Simulation summary

## Au3 Ga6 Sr2 [P31m], neutral vacancy on the strontium sublattice, 33 atoms/cell
DFT (LDA) results
density of states within about 0.4 eV of the Fermi energy: 0.413 states/eV per atom